Calculated properties

At the TPSS level, a 2D sheet of SnTeS4 (Pmn2_1, no. 31) (4-layer stack) shows a valence band maximum below the vacuum level of 5.92 eV.
At the TASK level, the (11-20) surface of KIrSe2 (R-3m) (11.6 Å film) shows a valence band maximum below the vacuum level of 3.30 eV.
At the DFT-HSE06 level, the (010) face of CaMg2S3 (Immm, no. 71) (10.8 Å thick film) shows a valence band maximum below the vacuum level of 5.82 eV.
At the r2SCAN+rVV10 level, the (11-20) surface of In4AlN3P2 (R3m) (7.3 Å film) shows a valence band maximum below the vacuum level of 5.30 eV.
According to r2SCAN+D4, the (100) face of In4GaAsSb4 (Imm2, no. 44) (9.0 Å thick film) has a valence band maximum below the vacuum level of 4.75 eV.
At the DFT (LDA) level, the (110) face of Y2Sc2AlN5 (C2/m, no. 12) (12.1 Å thick film) shows a valence band maximum below the vacuum level of 3.30 eV.
At the DFT-PBEsol level, the (11-20) surface of Li2BaSrBi2 (P-3m1) (7.4 Å film) shows a valence band maximum below the vacuum level of 3.51 eV.
According to DFT-PBEsol, the (11-20) face of Rb2YScS4 (P-3m1, no. 164) (3.9 Å thick film) has a valence band maximum below the vacuum level of 5.22 eV.
According to DFT-r2SCAN, a thin film exposing the (100) face of CsAgBr2 (thickness ≈ 10 Å, Au substituted for the outermost Ag) has a valence band maximum below the vacuum level of 5.82 eV.
According to DFT (LDA), the (001) face of CsHS2O7 (P-1, no. 2) (8.6 Å thick film) has a valence band maximum below the vacuum level of 6.94 eV.
According to DFT-HSE06, the (010) face of AuAlS2 (P2/c, no. 13) (3.5 Å thick film) has a valence band maximum below the vacuum level of 5.93 eV.
At the DFT-HSE06 level, the (11-20) face of LiBa2AgP2 (P-6m2, no. 187) (4.4 Å thick film) shows a valence band maximum below the vacuum level of 2.83 eV.
At the DFT-r2SCAN level, the (100) surface of SrAl2Te4 (I422) (16.4 Å film) shows a valence band maximum below the vacuum level of 5.82 eV.
At the DFT-PBEsol level, a neutral Cr vacancy in a sheet of Cu2CrS4 (28-atom cell) shows a valence band maximum below the vacuum level of 5.57 eV.
At the DFT-r2SCAN level, the (010) face of BaAsF (C2/m, no. 12) (8.9 Å thick film) shows a valence band maximum below the vacuum level of 2.49 eV.
According to N12, the (010) face of GaAl2AsSb2 (Cm, no. 8) (4.2 Å thick film) has a valence band maximum below the vacuum level of 4.87 eV.
According to HSE12, the (010) face of diaspore-type HGaO2 (7.4 Å thick film) has a valence band maximum below the vacuum level of 8.05 eV.
According to HISS, the (001) surface of RuNbO4 (P-421m) (11.5 Å film) has a valence band maximum below the vacuum level of 5.52 eV.
At the DFT (LDA) level, the (100) face of Ga2BAs2Sb (Imm2, no. 44) (7.8 Å thick film) shows a valence band maximum below the vacuum level of 5.23 eV.
According to HSE12s, the (100) face of stannite Cu2CdGeS4 (13.6 Å thick film) has a valence band maximum below the vacuum level of 6.65 eV.
According to r2SCAN+D3(BJ), a 2D sheet of Sb4S2SeTe3 (Cm, no. 8) (number of layers: 1) (remark: doubtful) has a valence band maximum below the vacuum level of 6.02 eV.
According to DFT-HSE06, the (100) surface of SnSe3 (P21/m) (11.1 Å film) has a valence band maximum below the vacuum level of 4.94 eV.
According to DFT-r2SCAN, the (110) face of Pb3SeTe2 (P4/nmm, no. 129) (9.6 Å thick film) has a valence band maximum below the vacuum level of 4.62 eV.
According to DFT-PBEsol, the (110) face of Pb2Sn2SSe3 (P4mm, no. 99) (9.0 Å thick film) has a valence band maximum below the vacuum level of 4.24 eV.